DFT results

crystal	case	theory	remark	ΔG(lower → upper point) at T = 25 °C using the barrier-determining pair from ωB97M-V [kJ mol⁻¹]
Si–C bond breaking by HF2⁻ ions in aqueous solution for Si(OH)3–CF3, a cluster model of an unexposed or plasma-treated low-k dielectric film	3 further explicit waters, etchant at 1 mol/L, associative path	B3LYP-D4/C-PCM	this method missed its lab check	61.7
the aqueous cleavage of the Si-H bond of SiH2(OH)-H by OH⁻	3 further explicit waters, etchant at 1 mol/L, associative path	B3LYP-D4/C-PCM	this method missed its lab check	77.4
oxidation of the Ge–H bond in the germanium cluster model Ge(GeH3)2(OH)-H by HO2⁻ in water	3 further explicit waters, etchant at 1 mol/L, one-step oxidation	B3LYP-D4/C-PCM	this method missed its lab check; ωB97M-V's barriers for Ge and SiGe are far above those from measured etch rates	102.6
attack by two HF(aq) on the SiN_x model cluster SiH(OH)2-NHSiH3 with rupture of the Si–N bond	3 further explicit waters, etchant at 1 mol/L, its parts already together, associative path	B3LYP-D4/C-PCM	this method missed its lab check; ωB97M-V's Si-N barriers are far below those from measured etch rates	42.1
the aqueous cleavage of the Ge-O bond of Ge(GeH3)3-OGeH3 (a cluster model of germanium's native oxide) by H3PO4	3 further explicit waters, etchant at 1 mol/L, associative path	B3LYP-D4/C-PCM	this method missed its lab check	46.3
aqueous Zn-Te scission with H3PO4 as the etching species (Zn(OH)(H2O)2-TeH cluster for ZnTe)	3 further explicit waters, etchant at 1 mol/L, a path on which the metal first binds the new group	B3LYP-D4/C-PCM	this method missed its lab check; the metal has fewer neighbors than in many solids, so may react far more easily than its film; the metal may hold too few waters; ωB97M-V's barriers on metals are below measured ones	56.9
the aqueous cleavage of the Zr-O bond of Zr(OH)3-OZr(OH)3 (a cluster model of ZrO2) by H2O2 (keeping its O-O bond)	3 further explicit waters, etchant at 1 mol/L, a path on which the metal first binds the new group	B3LYP-D4/C-PCM	this method missed its lab check; the metal has fewer neighbors than in many solids, so may react far more easily than its film; the metal may hold too few waters; ωB97M-V's barriers on metals are below measured ones; forms with a further bridge, which can be much lower, were left out	40.9
aqueous cleavage of the Si-O bond of Si-OH at a corner of the cube Si8O12, whose other corners bear H (a cluster model of SiO2) by H3PO4	3 further explicit waters, etchant at 1 mol/L, associative path	B3LYP-D4/C-PCM	this method missed its lab check; a structure keeps a stray imaginary mode; the vibrations don't confirm a saddle	70.0
the aqueous cleavage of the Si-O bond of Si(OH)3-OSi(OH)3 (a cluster model of SiO2) by H3PO4	no further explicit waters, etchant at 1 mol/L, associative path	B3LYP-D4/C-PCM	this method missed its lab check	102.6
Y-O bond-breaking reaction in aqueous etching of Y silicate by the F⁻ ion (cluster model Y(OH)2(H2O)-OSi(OH)3)	3 further explicit waters, etchant at 1 mol/L, a path on which the metal first binds the new group	B3LYP-D4/C-PCM	this method missed its lab check; the metal has fewer neighbors than in many solids, so may react far more easily than its film; the metal may hold too few waters; ωB97M-V's barriers on metals are below measured ones; forms with a further bridge, which can be much lower, were left out	31.8
the aqueous cleavage of the Si-N bond of Si(OH)3-N(CH3)SiH3 (a cluster model of SiCN) by acid hydrolysis with H3O⁺	3 further explicit waters, etchant at 1 mol/L, associative path	B3LYP-D4/C-PCM	this method missed its lab check; ωB97M-V's Si-N barriers are far below those from measured etch rates	38.7
water-induced W–O bond scission in aqueous WO2(OH)-OWO2OH (a molecular model of WO3)	2 further explicit waters, in pure water, hydrolysis	B3LYP-D4/C-PCM	this method missed its lab check; rough, as its top isn't a saddle; the metal has fewer neighbors than in many solids, so may react far more easily than its film; the metal may hold too few waters; ωB97M-V's barriers on metals are below measured ones; forms with a further bridge, which can be much lower, were left out	27.9